DFT results

DFT-r2SCAN run on AuCaInMg (space group Cmc21) finished: energy of formation = -0.6 eV per atom
r²SCAN+rVV10 run on K2HgSiS4 (space group C2) finished: energy of formation = -1.0 eV per atom
DFT-r2SCAN run on Co4LaSn12 (space group Im-3) finished: energy of formation = 0.0 eV per atom
DFT-r2SCAN run on Ta12V (space group R-3m) finished: energy of formation = 0.1 eV per atom